DFT results

Crystal, Space group, System, Theory, Remark, Result
NbSi2, P6222, "free-standing 1.01 nm diameter [0001] nanowire, 36 atoms per repeat, as Nb12Si24", PBEsol on rescaled r2SCAN geometries, this method missed its lab check on elements' work functions; partly reconstructed from the ideal cut, workfunction ϕ 4.18 eV
"initially bare ZrN(100), after replacing 2.4 N per nm² by 3 F each", -, 0.84 nm² cell, r2SCAN+rVV10, -, vacuum level relative to the Fermi level 4.83 eV; ΔΦ relative to the unmodified surface 2.54 eV
Al3Ir, P6_3/mmc, "free-standing [0001] NW (diameter 0.82 nm), 27-atom Al20Ir7 repeat unit", r²SCAN, this method missed its lab check on elements' work functions; partly reconstructed from the ideal cut, workfunction ϕ 4.36 eV
NH2 overlayer on Ti5Si3(0001) with both Si and Ti exposed, -, cell cross-section 1.44 nm^2, rev-vdW-DF2, the program warned about an electronic state, work function at a coverage of 6.9 per nm² 3.11 eV; mean Bader charge per adsorbate at 6.9 per nm² -0.65 e; work function at a coverage of 8.3 per nm² 2.71 eV; mean Bader charge per adsorbate at 8.3 per nm² -0.69 e; work function at a coverage of 9.7 per nm² 2.81 eV; mean Bader charge per adsorbate at 9.7 per nm² -0.69 e
"η2-CuAl(001) (Al/Cu-terminated, axes b < c < a) with a CH3CH(CH2)CH3 adlayer", -, cell cross-section 1.23 nm^2, rev-vdW-DF2, -, work function at a coverage of 3.2 per nm² 4.22 eV; mean Bader charge per adsorbate at 3.2 per nm² -0.72 e; work function at a coverage of 4.1 per nm² 4.43 eV; mean Bader charge per adsorbate at 4.1 per nm² -0.70 e; work function at a coverage of 4.9 per nm² 4.34 eV; mean Bader charge per adsorbate at 4.9 per nm² -0.69 e
initially clean Ir(100) after adsorption of 13.6 F atoms per nm², -, 1.18 nm^2 surface supercell, rev-vdW-DF2//r2SCAN+rVV10, r2SCAN+rVV10 missed its lab check on level shifts, vacuum level relative to the Fermi level 8.07 eV; ΔΦ relative to the unmodified surface 2.27 eV
HfN, Fm-3m, "free-standing [110] NW (diameter 1.05 nm), 24-atom Hf12N12 repeat unit", PBEsol on rescaled r2SCAN geometries, this method missed its lab check on elements' work functions, workfunction ϕ 3.80 eV
"initially bare Rh(111), after adsorbing 5.4 Br per nm²", -, 0.75 nm² cell, RPBE//r2SCAN+rVV10, r2SCAN+rVV10 missed its lab check on level shifts; r2SCAN+rVV10's magnetism here may be an artefact, vacuum level relative to the Fermi level 4.55 eV; ΔΦ relative to the unmodified surface -0.44 eV
Ta2Si, I4/mcm, "free-standing 1.03 nm thick (100) film, 10 atomic layers, both faces Si-terminated", PBEsol on rescaled r2SCAN geometries, this method missed its lab check on elements' work functions, workfunction ϕ 4.58 eV
CoAl, Pm-3m, "free-standing [100] NW (diameter 2.11 nm), 88-atom Al44Co44 repeat unit", r2SCAN on rescaled PBEsol geometries, this method missed its lab check on elements' work functions, workfunction ϕ 4.42 eV
"one Nb atom on suspended single-layer 1T-TiS2 with a closest-spaced pair of V_S, one per face", -, "as adsorbed, periodic sheet model with 46 atoms", r2SCAN+rVV10, -, "WF, atom side 5.10 eV"
Ti, P6_3/mmc, "free-standing [2-1-10] NW (diameter 1.03 nm), 14 atoms per period", PBEsol on rescaled r2SCAN geometries, this method missed its lab check on elements' work functions, workfunction ϕ 3.80 eV
12.8 O atoms nm⁻² on initially bare CoSi2(111) ending in a Si-Co-Si trilayer, -, 1.10 nm^2 surface supercell, r2SCAN+rVV10, "a rebuilt layer, which a real surface needn't reach", vacuum level relative to the Fermi level 5.07 eV; ΔΦ relative to the unmodified surface -0.26 eV
initially clean Pd(111) after adsorption of 3.8 O atoms per nm², -, 0.79 nm^2 surface supercell, RPBE//r2SCAN+rVV10, its electronic state is in doubt; r2SCAN+rVV10 missed its lab check on level shifts; r2SCAN+rVV10's magnetism here may be an artefact, vacuum level relative to the Fermi level 5.50 eV; ΔΦ relative to the unmodified surface 0.47 eV
"rearranged form of bare C54-TiSi2(001), after adsorbing 3.8 S per nm²", -, 1.57 nm^2 surface supercell, r2SCAN+rVV10, "a rebuilt layer, which a real surface needn't reach", vacuum level relative to the Fermi level 4.26 eV; ΔΦ relative to the unmodified surface -0.24 eV
Os2Al3, I4/mmm, "free-standing [100] NW (diameter 0.47 nm), 4-atom Al2Os2 repeat unit", RPBE on rescaled r2SCAN geometries, this method missed its lab check on elements' work functions; the relaxation wasn't fully converged, workfunction ϕ 3.82 eV